Simulation summary

Si-doped InAs (F-43m, 6.25% of In sites substituted, 1.1×10²¹ cm⁻³), non-SOC calculation, ordered array of charge-neutral dopants, undoped r2SCAN+rVV10 cell parameters | r2SCAN (remark: the same calculation in HSE06 missed its lab check) | rise of the absorption edge (undoped host with as many electrons in rigid bands) 1.569 eV | optical effective mass (undoped host with as many electrons in rigid bands) 0.256 m_e | unscreened plasma energy (undoped host with as many electrons in rigid bands) 2.45 eV